We ran r2SCAN+rVV10 on a free-standing (011) film of 6 cation layers cut from polar orthorhombic (Pca21) ZrO2 (polar axis c, bare) (remark: the same calculation in HSE06 missed its lab check; it may have no barrier to the lower form; only metastable; the k-mesh can miss a band edge) and found that its bulk-based ionization potential (IP) of the positive polar face is 5.95 eV and its IP (bulk VBM, P⁻ surface) is 7.02 eV.